Simulation summary

polar orthorhombic (Pca21) Hf0.25Zr0.75O2 with uncompensated vacancies on 1.56% of the O sites, stress-free, one quasi-random Zr24Hf8O63 cell, uniform polarization reversal through the tetragonal structure
functional: PBEsol
remark: not checked against measurements
ferroelectric switching barrier: 49.8 meV per formula unit
reaction energy of polarization switching, E_final − E_initial, without dopant rearrangement: 0.7 meV per formula unit
Ps along c (ΔP/2): 55.4 μC/cm2

polar Pca2₁ orthorhombic HfO2, (011) film, biaxial strain ε = +3%, lowest-lying unconstrained +P to −P path found, 32 f.u.
functional: PBEsol
remark: not checked against measurements
ferroelectric switching barrier: 21.5 meV per formula unit

polar orthorhombic ZrO2 containing Ce on 6.25% of the cation sites in a planar arrangement, adjacent cation planes normal to the b axis being filled in turn, stress-free Zr30Ce2O64 supercell, uniform ferroelectric switching through the tetragonal phase
functional: LDA
remark: not checked against measurements
ferroelectric switching barrier: 29.1 meV per formula unit
reaction energy of polarization switching, E_final − E_initial, without dopant rearrangement: -0.1 meV per formula unit
Ps along c (ΔP/2): 53.5 μC/cm2

polar orthorhombic Hf0.5Zr0.5O2 with Ge substituting for 6.25% of the cations, film orientation (001), biaxial strain 0%, one Hf15Zr15Ge2O64 SQS, switching path: uniform, via tetragonal
functional: r²SCAN
remark: not checked against measurements; the tetragonal structure is distorted
ferroelectric switching barrier: 32.1 meV per formula unit
reaction energy of polarization switching, E_final − E_initial, without dopant rearrangement: 9.8 meV per formula unit
Ps along c (ΔP/2): 42.0 μC/cm2

polar orthorhombic (Pca21) Hf0.5Zr0.5O2 with Ca on 3.12% of the cation sites and compensating vacancies on 1.56% of the O sites, film orientation (001), biaxial strain -2%, one Zr16Hf15CaO63 SQS, switching path: uniform, via tetragonal
functional: r2SCAN+rVV10
remark: not checked against measurements
ferroelectric switching barrier: 51.1 meV per formula unit
reaction energy of polarization switching, E_final − E_initial, without dopant rearrangement: 21.7 meV per formula unit
Ps along c (ΔP/2): 54.4 μC/cm2

wurtzite Ga0.75Sc0.25N with In on 8.33% of the cation sites, stress-free, one quasi-random Ga32Sc12In4N48 cell, lowest unconstrained path found for polarization reversal in 48 formula units
functional: HSE06 on r2SCAN+rVV10 geometries
remark: not checked against measurements
ferroelectric switching barrier: 82.9 meV per formula unit

Gd-doped wurtzite AlN with Gd on 16.7% of cation sites, (0001) film, biaxial strain ε = -2%, one Al40Gd8N48 quasirandom cell, lowest-lying unconstrained +P to −P path found, 48 f.u.
functional: PBEsol
remark: not checked against measurements
ferroelectric switching barrier: 71.5 meV per formula unit

polar orthorhombic ZrO2 with Ti substituting for 6.25% of the cations, Zr30Ti2O64 SQS (one configuration), (111) film strained biaxially by -3%, collective polarization reversal, anions crossing the cation planes, Pbcm-mediated
functional: r²SCAN
remark: not checked against measurements
ferroelectric switching barrier: 99.6 meV per formula unit
reaction energy of polarization switching, E_final − E_initial, without dopant rearrangement: -7.6 meV per formula unit
Ps along c (ΔP/2): 67.1 μC/cm2